## tetragonal ErRh2Si2 (No. 139)
DFT-PBE results
remark: 4f moments left out
magnetic moment: 0.00 μB per atom

## rhombohedral Ba2BiOsO6 (No. 148)
DFT-r2SCAN results
largest atomic moment: 1.38 μB
magnetisation: 0.00 T
lead of parallel spins over the best other order: -27 meV per magnetic atom

## imiterite (Ag2HgS2)
DFT-r2SCAN results
density: 7.69 g/cm³
energy above competing phases: 12 meV/atom
cohesive energy: 2.59 eV/atom
observed: density = 7.846 g/cm³ (imiterite, calculated from cell, X-ray)

## monoclinic SrZnB2O5 (No. 5)
DFT-PBE results
magnetic moment: 0.00 μB per atom

## monoclinic thallium trichloride (TlCl3) (No. 12)
r2SCAN+rVV10 results
magnetic moment: 0.00 μB per atom

## cubic TiVF6 (No. 225)
PBE0 results
largest atomic moment: 2.21 μB
magnetisation: 0.00 T
lead of parallel spins over the best other order: -6 meV per magnetic atom

## ScCrN2 (R-3m)
DFT-r2SCAN results
magnetic moment: 0.00 μB per atom

## tetragonal palladium(II) sulfide
DFT-r2SCAN results
density: 6.61 g/cm³
cohesive energy: 3.99 eV/atom
observed: density = 6.7 g/cm³ (300 K), cohesive energy = 3.8 eV per atom

## orthorhombic LiOsO2F2 (No. 30)
DFT-r2SCAN results
volume: 10.6 Å³ per atom

## CaPdPb (Pnma)
DFT-r2SCAN results
formation energy: -0.70 eV per atom

## tetragonal Na2Sc2Sb2O (No. 139)
r2SCAN+rVV10 results
density: 4.62 g/cm³
energy above competing phases: 197 meV/atom
cohesive energy: 4.11 eV/atom
states at Fermi level: 0.05 per eV per atom

## HfAuAl (F-43m)
HSE06, on r2SCAN's cells results
HSE06 gap's slope with the logarithm of the volume: -1.56 eV
HSE06 gap's slope with pressure: 11.5 meV per GPa

## alpha-CsCl (Pm-3m)
DFT-r2SCAN results
electronic permittivity by r2SCAN: 2.72
observed: electronic permittivity = 2.6 (square of refractive index)

## CaIrNbO6 (P21)
r2SCAN+rVV10 results
volume: 12.4 Å³ per atom

## tetragonal Pa2UGe (No. 123)
DFT-r2SCAN results
volume: 21.8 Å³ per atom

## monoclinic P2S2 (No. 11)
r2SCAN+D4 results
magnetic moment: 0.00 μB per atom

## triclinic KNaAg2(CO3)2 (No. 1)
DFT-r2SCAN results
calculated band gap: 1.95 eV

## CsCl-type TiBe
DFT-PBE results
formation energy: -0.14 eV per atom

## cubic KYPdSn (No. 216)
DFT-r2SCAN results
density: 6.46 g/cm³
energy above competing phases: 424 meV/atom
cohesive energy: 3.40 eV/atom

## trigonal AsSeI (No. 156)
a fit to the RPA's screening (on r2SCAN's bands) results
inverse range of the screening: 1.19 Å⁻¹

## CsC2N3 (C2)
r2SCAN+rVV10 results
shear modulus: 13.6 GPa
Young's modulus: 35 GPa

## orthorhombic CsKCoO3 (No. 40)
r2SCAN+U results
energy above competing phases: 28 meV/atom

## hexagonal ScMnNi4 (No. 186)
DFT-r2SCAN results
formation energy: -0.36 eV per atom

## monoclinic Fe2VS3 (No. 15)
DFT-r2SCAN results
largest atomic moment: 3.23 μB
magnetisation: 0.00 T
size of the spin polarisation at Fermi level: 0.0 %
lead of parallel spins over the best other order: -145 meV per magnetic atom

## SrCa3S4 (R-3m)
HSEsol results
calculated least direct gap: 4.03 eV
density: 2.97 g/cm³
energy above competing phases: 9 meV/atom

## KGdSc4S6 (P-3m1)
DFT-r2SCAN results
calculated band gap: 0.00 eV

## ReO3-type calcium hexafluorozirconate
DFT-HSE06 results
calculated band gap: 9.26 eV

## monoclinic MnCrF4 (No. 12)
DFT-r2SCAN results
volume: 12.9 Å³ per atom

## 1T-Li2MnO2
DFT-r2SCAN results
density: 3.69 g/cm³
energy above competing phases: 39 meV/atom
cohesive energy: 4.34 eV/atom

## monoclinic CsMgAsO4 (No. 14)
G0W0@r2SCAN, before the exciton results
calculated band gap by G0W0, before the exciton: 7.30 eV

## monoclinic sodium tetrahydroxocuprate(II) (Na2Cu(OH)4) (No. 14)
DFT-r2SCAN results
density: 2.82 g/cm³
energy above competing phases: 25 meV/atom
cohesive energy: 3.64 eV/atom

## trigonal sodium gadolinium fluoride (NaGdF4) (No. 143)
DFT-PBE results
calculated least direct gap: 4.65 eV